DFT results

When C3HfNb2W in R3m is calculated with r2SCAN meta-GGA, the density of states within about 0.2 eV of the Fermi level is 0.346 states/eV per atom.

When Fe6GaAl in P4/mmm is calculated with rMS-RPBEl, the density of states within about 0.2 eV of the Fermi level is 0.406 states/eV per atom, the spin polarisation near the Fermi level is -52.96 % and the largest spin moment on one atom is 2.422 μB.

When CPbTa3 in Cmcm is calculated with vdW-DF, the density of states within about 0.2 eV of the Fermi level is 0.617 states/eV per atom.

When L12 GeNi3 is calculated with HISS, the density of states within about 0.2 eV of the Fermi level is 0.361 states/eV per atom, the mean Fermi velocity is 2.032 10⁵ m/s, the shear modulus (Hill average) is 93.98 GPa, the Young's modulus (Hill average) is 247.2 GPa, the elastic constant C11 is 308.8 GPa and the elastic constant C12 is 179.5 GPa. Experimentally, GeNi3 (Pm-3m) has a C11 of 263 GPa (L12) and a C12 of 143 GPa (L12).

We ran BLYP on BiPd2Te in P-6m2 (+2.4% [1-100] uniaxial strain, lateral dimensions fixed) and found that its density of states within about 0.2 eV of the Fermi level is 0.526 states/eV per atom and its mean Fermi velocity is 5.674 10⁵ m/s.

When Zr2IrCo3Si4 in P-4m2 is calculated with DFT-LDA, the density of states within about 0.2 eV of the Fermi level is 0.534 states/eV per atom.

We ran r2SCAN+D3(BJ) on CaZnGe in P63/mmc and found that its density of states within about 0.2 eV of the Fermi level is 0.185 states/eV per atom.

We ran LAK on NbSi in Cmmm and found that its density of states within about 0.2 eV of the Fermi level is 0.473 states/eV per atom and its mean Fermi velocity is 8.046 10⁵ m/s.

When In3Al2Sb3P2 in C2/m is calculated with MGGAC (remark: doubtful), the density of states within about 0.2 eV of the Fermi level is 0.272 states/eV per atom.

When Ni2MoGe2Si4 in C222 is calculated with r2SCAN meta-GGA, the density of states within about 0.2 eV of the Fermi level is 0.531 states/eV per atom.

We ran HISS on AlCd4Hf5 in P4/mmm (+0.5% isotropic strain within the (001) plane) and found that its density of states within about 0.2 eV of the Fermi level is 0.691 states/eV per atom, its energy relative to the unstrained cell is 0.306 meV/atom and its mean in-plane stress, positive in tension is 0.415 GPa.

When LaOPPt in P4/nmm is calculated with TM, the density of states within about 0.2 eV of the Fermi level is 0.329 states/eV per atom.

When Pt3ReSi4Y2 in P-4m2 (+1.5% isotropic strain within the (001) plane) is calculated with DFT (PBEsol), the density of states within about 0.2 eV of the Fermi level is 0.371 states/eV per atom, the energy relative to the unstrained cell is 5.863 meV/atom and the mean in-plane stress, positive in tension is 3.726 GPa.

We ran WC on Ag8Ni in I4/mmm (strained +6.75% in shear between [001] and [100]) and found that its density of states within about 0.2 eV of the Fermi level is 0.349 states/eV per atom.

We ran DFT (PBEsol) on Ru4SbTi3 in R-3m and found that its density of states within about 0.2 eV of the Fermi level is 0.724 states/eV per atom.

We ran DFT-LDA on Hf5Pd2 in I4/mmm and found that its density of states within about 0.2 eV of the Fermi level is 1.159 states/eV per atom.